First-principles data

Crystal & Method & Energy relative to the P6222 phase [meV/atom] \\
\hline
tetragonal rutile stannic oxide & PBEsol & -477.3 \\